crystal	symmetry	system	functional	surface energy [J/m²]
rutile vanadium dioxide	P4₂/mnm, No. 136	(001) face, 7.0 Å thick	MACE-MPA-0 (machine-learned potential)	1.36